ordered InP0.5As0.5 (space group P-4m2, #115) | GFN1-xTB (tight binding) | Hill shear modulus: 18.97 GPa | isotropic Young's modulus in the Voigt–Reuss–Hill (VRH) scheme: 51.50 GPa | elastic constant C11: 90.68 GPa | elastic constant C12: 38.82 GPa | elastic constant C13: 51.20 GPa | elastic constant C33: 77.07 GPa
Al2PAs (space group Pmn21) | GFN1-xTB (tight binding) | Hill shear modulus: 33.44 GPa | isotropic Young's modulus in the Voigt–Reuss–Hill (VRH) scheme: 86.34 GPa | max. Γ phonon freq. (computed cell): 405.8 cm^-1